DFT results

formula  symmetry  system  method  result
BiSbSeTe2  R3m  -  PBE+D3(BJ)  a 4.244 Å; unit-cell edge length c 29.51 Å; mass density 7.197 g cm⁻³; mean nearest-neighbour distance 3.017 Å; shortest Sb–neighbor distance in the first coordination shell 2.994 Å; maximum distance from Sb to its first-shell neighbors 3.010 Å
lead hafnium titanium oxide (Pb₂HfTiO₆)  P4mm  +3% biaxial strain parallel to (001)  DFT (LDA)  a 5.754 Å; unit-cell edge length c 4.039 Å; mass density 9.148 g cm⁻³; mean nearest-neighbour distance 2.053 Å; shortest O–neighbor distance in the first coordination shell 1.765 Å; maximum distance from O to its first-shell neighbors 2.100 Å